DFT results

HSE predicts that Fe substituting for Al (next to 4 P) in In3Al2NP4 [Cm] (1 in 6) has a calculated widest gap near the Fermi level of 0.268 eV, a calculated gap between filled and empty levels of 0.268 eV, a net spin moment of the cell of 5 μB and a largest spin moment on one atom of 3.751 μB.